Silicon on the carbon site in 4H-silicon carbide (4H polytype, charge +1, spin 1/2, on the quasi-cubic site of C, about C1 symmetry, nucleus: C with 4 Si at 1.85 to 1.90 Å, 3.18 Å from the atom with the most spin) was studied in HSE, where its isotropic HFCC for ¹³C equals 4.34 MHz, its ¹³C anisotropic hyperfine parameter b (A∥ = a + 2b) equals 3.70 MHz, its atomic spin population (Voronoi partitioning) equals 0.031 electrons, its s-projected spin magnetization within the atom's PAW sphere equals 0.001 electrons and its p-projected spin magnetization within the atom's PAW sphere equals 0.019 electrons.
Within HSE, a carbon interstitial in diamond (carbon) (charge -1, spin 1/2, about C2v symmetry, nucleus: C with 4 C at 1.49 to 1.56 Å, 2.21 Å from the atom with the most spin, mean of 4 alike) is found to have an isotropic HFCC for ¹³C of 39.6 MHz, a ¹³C anisotropic hyperfine parameter b (A∥ = a + 2b) of 3.21 MHz, an atomic spin population (Voronoi partitioning) of 0.029 electrons, a s-projected spin magnetization within the atom's PAW sphere of 0.005 electrons and a p-projected spin magnetization within the atom's PAW sphere of 0.013 electrons.
Within DD-PBE0 on HSE06 geometries, carbon on the silicon site adjacent to carbon on the nitrogen site in beta-silicon nitride (space group P6$_{3}$/m) (charge +2, spin 1/2, on the N site with 3 Si at a mean 1.73 Å, about Cs symmetry, nucleus: C with 1 N at 1.44 Å, 1 C at 1.47 Å and 1 Si at 1.95 Å, part of the defect and with the most spin) is found to have an isotropic HFCC for ¹³C of 118 MHz, a ¹³C anisotropic hyperfine parameter b (A∥ = a + 2b) of 79.0 MHz and an atomic spin population (Voronoi partitioning) of 0.765 electrons.
An interstitial carbon atom adjacent to a substitutional carbon atom in Si (silicon) (charge -1, spin 1/2, about C2v symmetry, nucleus: C with 1 C at 1.44 Å and 2 Si at 1.89 Å, part of the defect and with the most spin) was studied in DD-PBE0 on HSE06 geometries, where its isotropic HFCC for ¹³C equals 54.2 MHz, its ¹³C anisotropic hyperfine parameter b (A∥ = a + 2b) equals 50.0 MHz and its atomic spin population (Voronoi partitioning) equals 0.544 electrons.
Within PBEsol on HSE06 geometries, carbon on the aluminum site in α-alumina (charge 0, spin 1/2, about C3 symmetry, nucleus: C with 3 O at 1.40 Å, part of the defect and with the most spin) is found to have an isotropic HFCC for ¹³C of 492 MHz, a ¹³C anisotropic hyperfine parameter b (A∥ = a + 2b) of 75.7 MHz and an atomic spin population (Voronoi partitioning) of 0.666 electrons.
Carbon on the nitrogen site adjacent to carbon on the nitrogen site in sinoite (disilicon dinitride oxide) (charge +1, spin 1/2, about C1 symmetry, nucleus: C with 3 Si at 1.82 to 1.87 Å, part of the defect and with the most spin) was studied in DD-PBE0 on HSE06 geometries (remark: this charge is never the stable one), where its isotropic HFCC for ¹³C equals 49.2 MHz, its ¹³C anisotropic hyperfine parameter b (A∥ = a + 2b) equals 61.3 MHz and its atomic spin population (Voronoi partitioning) equals 0.659 electrons.
The nitrogen vacancy adjacent to carbon on the nitrogen site in AlN (aluminum nitride) (charge +1, spin 1/2, about Cs symmetry, nucleus: C with 4 Al at 1.85 to 1.99 Å, part of the defect, 4.44 Å from the atom with the most spin) was studied in HSE, where its isotropic HFCC for ¹³C equals 19.1 MHz, its ¹³C anisotropic hyperfine parameter b (A∥ = a + 2b) equals 11.4 MHz, its atomic spin population (Voronoi partitioning) equals 0.116 electrons, its s-projected spin magnetization within the atom's PAW sphere equals 0.005 electrons and its p-projected spin magnetization within the atom's PAW sphere equals 0.065 electrons.
Within PBEsol on HSE06 geometries, carbon on the oxygen site in monoclinic gallium oxide (charge +1, spin 1/2, on the O site with 3 Ga at a mean 1.87 Å, about Cs symmetry, nucleus: C with 1 O at 1.45 Å and 3 Ga at 1.97 to 2.27 Å, part of the defect and with the most spin) (remark: this charge is never the stable one) is found to have an isotropic HFCC for ¹³C of 74.8 MHz, a ¹³C anisotropic hyperfine parameter b (A∥ = a + 2b) of 53.6 MHz and an atomic spin population (Voronoi partitioning) of 0.542 electrons.